We ran DFT (PBEsol) on ordered AlP0.8As0.2 in I-4, #82 (uniaxial strain ∥ [001]: +2.4%) and found that its volume is 21.1 Å³/atom.
We ran MACE-MPA-0 (machine-learned potential) on Cr3Nb3Si2 in R32, #155 and found that its volume is 14.2 Å³/atom.